Simulation summary

When Pt₂Cu (space group C2/m, #12) is calculated with r2SCAN+rVV10, the net magnetization is 0.00 μB/atom. When Li₂B₅C₂N₃ (space group C222₁, #20) is calculated with DFT-r2SCAN, the net magnetization is 0.00 μB/atom. When ordered WTe₀.₅S₁.₅ (space group P3m1, #156) is calculated with DFT-r2SCAN, the net magnetization is 0.00 μB/atom. When YMg₅Si (space group P4/nmm, #129) is calculated with DFT-r2SCAN, the net magnetization is 0.00 μB/atom. When Sr₂HfTe₄ (space group Pbam, #55) is calculated with r2SCAN+rVV10, the net magnetization is 0.00 μB/atom. We ran r2SCAN+rVV10 on LiIn₂AsTeSe (space group Imm2, #44) and found that its net magnetization is 0.00 μB/atom. When NbWC₂ (space group P6₃/mmc, #194) is calculated with DFT-r2SCAN, the net magnetization is 0.00 μB/atom. When ThTaMoO₆ (space group P2₁/c, #14) is calculated with r2SCAN+rVV10, the net magnetization is 0.00 μB/atom. When lithiophilite (LiMnPO₄) is calculated with r2SCAN+U, the net magnetization is 0.00 μB/atom. We ran DFT-r2SCAN on SrSnAs₂ (space group R3̄m, #166) and found that its net magnetization is 0.00 μB/atom. We ran r2SCAN+rVV10 on Ba₃SrAg₈Si₄S₁₆ (space group F222, #22) and found that its net magnetization is 0.00 μB/atom. We ran DFT-r2SCAN on ordered Mg₀.₂Cd₀.₈O (space group I4/m, #87) and found that its net magnetization is 0.00 μB/atom. We ran DFT-r2SCAN on ScHfW3C5 (space group Pmma) and found that its net magnetization is 0.00 μB/atom. We ran DFT-HSE06 on Zn₁₂TiS₁₃ (space group I4̄, #82) (remark: the magnetic order is undecided) and found that its net magnetization is 0.00 μB/atom. We ran DFT-r2SCAN on Li₂Rh₂B (space group P4/mbm, #127) and found that its net magnetization is 0.00 μB/atom. When SnGe2 (space group I41/amd) is calculated with DFT-r2SCAN, the net magnetization is 0.00 μB/atom. When Mo4O11 (space group R-3m) is calculated with r2SCAN+rVV10 (remark: the magnetic order is undecided), the net magnetization is 0.04 μB/atom. When Li₆Cd₂ZnSi₃Se₁₂ (space group Pmn2₁, #31) is calculated with r2SCAN+rVV10, the net magnetization is 0.00 μB/atom. When NiHfF7 (space group P2/c) is calculated with r2SCAN+rVV10, the net magnetization is 0.00 μB/atom. We ran r2SCAN+U on Ge₃Mo₂O₉ (space group P1̄, #2) and found that its net magnetization is 0.00 μB/atom. We ran r2SCAN+rVV10 on Na3InTe2 (space group Pn-3m) and found that its net magnetization is 0.00 μB/atom. We ran DFT-r2SCAN on K₃PtO₄ (space group P4/mmm, #123) and found that its net magnetization is 0.00 μB/atom. When FeIr₃ (space group P6₃/mmc, #194) is calculated with DFT-r2SCAN, the net magnetization is 0.00 μB/atom. When MnTi2O6 (space group I41/amd) is calculated with DFT-r2SCAN (remark: the magnetic order is undecided), the net magnetization is 0.00 μB/atom.